As measured, unstrained SiC (β, sphalerite, F-43m) has a band gap of 2.3 eV (298 K).
Q: What does GW (G₀W₀@PBE) give for 3C-SiC (F-43m) (+0.5% biaxial strain in the (001) plane)?
A: The computed E_gap is 2.1 eV.

Q: What does PW91 give for Ga4Sb3Bi (P1, #1) (ordered Cm structure with 42% unlike-atom pairs)?
A: The computed E_gap is 0.0 eV.

Q: What does PBEsol give for Co3PtGeSi3 (R3, #146) (P = 7.5 GPa)?
A: The computed E_gap is 0.0 eV.

Experiment gives CrTe (P63/mmc) a band gap of 0 eV (B8_1 (NiAs type), metallic, no gap).
Q: What does LDA give for NiAs-type CrTe (P63/mmc)?
A: The computed E_gap is 0.0 eV.

Q: What does HSEsol give for ordered Sn0.25Ge0.5Si0.25O2 (Cmm2, #35)?
A: The computed E_gap is 3.6 eV.

Q: What does PBE give for Ni5Pt (Cmmm, #65) (magnetic moments reversed on every other (100) plane)?
A: The computed E_gap is 0.0 eV.

Task: estimate the HSE06@PBE result for AsSbSTe2 (Cm).
Answer: computed E_gap 0.5 eV

Task: estimate the PBEsol result for Nb2TiCN2 (P3m1, #156) ([11-20] axis strained by +2.4%, remaining dimensions unchanged).
Answer: computed E_gap 0.0 eV